L11 NiCu (R-3m), at 2 GPa
functional: PBEsol
dilatation ΔV/V: -1.103 %

AgI (F4̄3m)
functional: HSE06@PBE
computed Eg: 2.4 eV
expt.: band gap = 2.8 eV (zincblende)

CsFeNb2O7 (Pmc21)
functional: PBE+U
ΔHf: -2.6 eV/atom

LuGa2AlS6 (R3)
functional: LDA
computed Eg: 1.1 eV